InGaSe2 (space group R3m, no. 160), nanosheet, 1-layer | LDA | average electron effective mass: 0.15 m_0
HfSTe (space group P3m1, no. 156), arsenic at the sulfur position (As_{S}), on 1 of 9 sublattice sites | LDA (remark: doubtful: it includes the strain energy of another functional's geometry) | substitutional energy: 1.90 eV